Calculated properties

* Tl2GeClBr3 (space group Immm): WC computed E_g 1.17 eV